We ran r²SCAN on Ca₃ZnIn₃ [C2/m] and found that its 3d orbital population per Zn atom (occupied states) is 10, its Zn 3d-band center vs. EF (occupied states) is -7.33 eV, its 5s orbital population per In atom (occupied states) is 1.5, its In 5s-band center vs. EF (occupied states) is -5.38 eV, its 5p orbital population per In atom (occupied states) is 3.0 and its In 5p-band center vs. EF (occupied states) is -1.67 eV. We ran r²SCAN on Sc₂HfB₆ [P6/mmm] and found that its 3d orbital population per Sc atom (occupied states) is 1.8, its Sc 3d-band center vs. EF (occupied states) is -2.68 eV, its 5d orbital population per Hf atom (occupied states) is 2.9, its Hf 5d-band center vs. EF (occupied states) is -3.29 eV, its 2p orbital population per B atom (occupied states) is 2.5 and its B 2p-band center vs. EF (occupied states) is -3.90 eV. We ran r2SCAN+rVV10 on CsBa₂US₅ [Immm] and found that its 5p orbital population per Cs atom (occupied states) is 6.0, its centre of gravity of the occupied Cs 5p states with respect to the top of the valence band is -7.88 eV, its 5p orbital population per Ba atom (occupied states) is 6.0, its centre of gravity of the occupied Ba 5p states with respect to the top of the valence band is -12.36 eV, its 6d orbital population per U atom (occupied states) is 2.8 and its 5f orbital population per U atom (occupied states) is 2.8. When K₂LiCrH₆ [P-3m1] is calculated with r²SCAN, the 3p orbital population per K atom (occupied states) is 6.0, the centre of gravity of the occupied K 3p states with respect to the top of the valence band is -12.76 eV, the 3d orbital population per Cr atom (occupied states) is 4.9, the centre of gravity of the occupied Cr 3d states with respect to the top of the valence band is -0.68 eV, the 1s orbital population per H atom (occupied states) is 1.4 and the centre of gravity of the occupied H 1s states with respect to the top of the valence band is -1.64 eV. When Sc₄FeTe [C2/c] is calculated with r²SCAN, the 3d orbital population per Sc atom (occupied states) is 1.9, the Sc 3d-band center vs. EF (occupied states) is -1.50 eV, the 3d orbital population per Fe atom (occupied states) is 6.9, the Fe 3d-band center vs. EF (occupied states) is -2.19 eV, the 5s orbital population per Te atom (occupied states) is 1.7 and the Te 5s-band center vs. EF (occupied states) is -12.77 eV. When Sc₃Pd₂Zn₉ [Immm] is calculated with r²SCAN, the 3d orbital population per Sc atom (occupied states) is 2.1, the Sc 3d-band center vs. EF (occupied states) is -1.74 eV, the 4d orbital population per Pd atom (occupied states) is 9.5, the Pd 4d-band center vs. EF (occupied states) is -3.39 eV, the 3d orbital population per Zn atom (occupied states) is 10 and the Zn 3d-band center vs. EF (occupied states) is -7.52 eV. We ran r2SCAN+U on Sr₂VWO₆ [C2/m] and found that its 3d orbital population per V atom (occupied states) is 3.2, its centre of gravity of the occupied V 3d states with respect to the top of the valence band is -2.76 eV, its 5d orbital population per W atom (occupied states) is 3.3, its centre of gravity of the occupied W 5d states with respect to the top of the valence band is -5.64 eV, its 2p orbital population per O atom (occupied states) is 5.1 and its centre of gravity of the occupied O 2p states with respect to the top of the valence band is -4.65 eV. When Ca₃Ga₃Ge₃O₁₄ [P321] is calculated with r²SCAN, the 4p orbital population per Ge atom (occupied states) is 1.0, the Ge 4p-band center vs. EF (occupied states) is -3.71 eV, the 2p orbital population per O atom (occupied states) is 5.0 and the O 2p-band center vs. EF (occupied states) is -2.04 eV. When CrNbO4 [C2/m] is calculated with r2SCAN+U, the 3d orbital population per Cr atom (occupied states) is 4.0, the centre of gravity of the occupied Cr 3d states with respect to the top of the valence band is -2.40 eV, the 4d orbital population per Nb atom (occupied states) is 2.5, the centre of gravity of the occupied Nb 4d states with respect to the top of the valence band is -4.73 eV, the 2p orbital population per O atom (occupied states) is 4.9 and the centre of gravity of the occupied O 2p states with respect to the top of the valence band is -3.65 eV. When CoFeP₂O₇ [P1] is calculated with r2SCAN+U, the 3d orbital population per Co atom (occupied states) is 7.2, the centre of gravity of the occupied Co 3d states with respect to the top of the valence band is -3.17 eV, the 3d orbital population per Fe atom (occupied states) is 6.2, the centre of gravity of the occupied Fe 3d states with respect to the top of the valence band is -3.25 eV, the 3p orbital population per P atom (occupied states) is 0.9 and the centre of gravity of the occupied P 3p states with respect to the top of the valence band is -6.76 eV. We ran r²SCAN on Ba₂BiGaO₆ [Fm-3m] and found that its 4s orbital population per Ga atom (occupied states) is 0.5, its Ga 4s-band center vs. EF (occupied states) is -6.06 eV, its 4p orbital population per Ga atom (occupied states) is 0.7, its Ga 4p-band center vs. EF (occupied states) is -3.67 eV, its 2p orbital population per O atom (occupied states) is 5.1 and its O 2p-band center vs. EF (occupied states) is -1.64 eV. We ran r²SCAN on Ba₂PbZrO₆ [Fm-3m] and found that its 5p orbital population per Ba atom (occupied states) is 5.9, its centre of gravity of the occupied Ba 5p states with respect to the top of the valence band is -10.62 eV, its 6s orbital population per Pb atom (occupied states) is 0.9, its centre of gravity of the occupied Pb 6s states with respect to the top of the valence band is -6.81 eV, its 6p orbital population per Pb atom (occupied states) is 0.9 and its centre of gravity of the occupied Pb 6p states with respect to the top of the valence band is -3.34 eV.